Calculated properties

At the r²SCAN+SOC level, trigonal Sn₆Zn₆ZrLa₅ (P3) (long dopant–dopant distance) (remark: doubtful: it includes the strain energy of another functional's geometry) shows an interaction energy of the pair (negative for attraction) of -0.644 eV.
At the r²SCAN level, tetragonal CdZn₅Mg₂Se₈ (I4̄m2) (long dopant–dopant distance) shows an interaction energy of the pair (negative for attraction) of -0.033 eV.
At the AM05 level, triclinic Zr₃Ca₃Te₃S₂O₁₆ (P1) (closely spaced dopants) (remark: doubtful: it includes the strain energy of another functional's geometry) shows an interaction energy of the pair (negative for attraction) of 0.221 eV.
At the HSE level, monoclinic Ga₁₉Al₂Cu₃Ba₆ (P2) (long dopant–dopant distance) (remark: doubtful: it includes the strain energy of another functional's geometry) shows an interaction energy of the pair (negative for attraction) of 0.123 eV.
According to r²SCAN, triclinic Pt₁₆Zn₂Si₉ (P1) (closely spaced dopants) (remark: doubtful: it includes the strain energy of another functional's geometry) has an interaction energy of the pair (negative for attraction) of 0.072 eV.
At the r²SCAN+rVV10+SOC level, Ta9As2Te16 (P1) (middle pair) (remark: doubtful: it includes the strain energy of another functional's geometry) shows an interaction energy of the pair (negative for attraction) of 0.190 eV.
According to r²SCAN+D3(BJ), trigonal Ga₉In₁₃Al₂Se₂₄ (P31m) (closely spaced dopants) has an interaction energy of the pair (negative for attraction) of 0.224 eV.
According to MACE-MPA-0 (machine-learned potential), trigonal Ta₄SbS₇ (P3̄m1) (long dopant–dopant distance) (remark: doubtful: it includes the strain energy of another functional's geometry) has an interaction energy of the pair (negative for attraction) of 0.020 eV.